{"compound": "Ti3VSi2Ge2", "space_group": "Pmmm", "method": "PET-OMAD-S (machine-learned potential)", "lowest zone-center optical phonon frequency (negative if imaginary) [cm^-1]": -69.05}
{"compound": "Rb4P3Br3", "space_group": "Cm", "system": "on the lattice of K4P3Br3", "method": "HSE06@PBE", "computed direct gap Eg,dir [eV]": 2.631}
{"compound": "Mg5ZnO6", "space_group": "P31m", "system": "+1% biaxial strain in the (10-10) plane", "method": "HSE06@PBE", "computed energy gap [eV]": 4.70}
{"compound": "hafnium zirconate", "space_group": "P-4m2", "method": "WC", "computed energy gap [eV]": 4.18}